Computed values

Calculations on triclinic GaC2H6TeBr [P1] with r²SCAN+rVV10 yield a theoretical density of 3.13 g/cm^3, a signed distance to the hull of all other phases (positive above) of 24 meV/atom and an E_coh per atom of 3.64 eV per atom.
Calculations on monoclinic Rb2Na2Bi2Si2O13C2 [C2] with r²SCAN+rVV10 yield a theoretical density of 4.75 g/cm^3 and an E_coh per atom of 5.16 eV per atom.
Calculations on Hf2Ge2H [Amm2] with DFT (r2SCAN) yield a theoretical density of 11.19 g/cm^3, an E_coh per atom of 5.00 eV per atom and a DOS at the Fermi level of 0.312 per eV per atom.
With r²SCAN+rVV10, we obtain for triclinic TeSO5 [P-1] a theoretical density of 4.26 g/cm^3, a signed distance to the hull of all other phases (positive above) of -18 meV/atom and an E_coh per atom of 4.10 eV per atom.
With r²SCAN+rVV10, we obtain for triclinic Al4Tb3PrCa4Te16 [P-1] a theoretical density of 4.91 g/cm^3 and a signed distance to the hull of all other phases (positive above) of 16 meV/atom.
With DFT (r2SCAN), we obtain for hexagonal ZrMgAs2 [P63mc] a theoretical density of 5.28 g/cm^3, a signed distance to the hull of all other phases (positive above) of 8 meV/atom, an E_coh per atom of 4.29 eV per atom and a DOS at the Fermi level of 0.23 per eV per atom.
Calculations on monoclinic Hg3TeSe2 [C2] with r²SCAN+D4 yield a theoretical density of 8.62 g/cm^3 and a signed distance to the hull of all other phases (positive above) of 15 meV/atom.
With DFT (r2SCAN), we obtain for Ba3Ru2O6(O2)3 [C2/m] a theoretical density of 4.49 g/cm^3 and an E_coh per atom of 4.63 eV per atom.